Calculated properties

Ag2GaBTeSe3 (P1) by DFT (PBEsol) => conduction-band effective mass 0.10 mₑ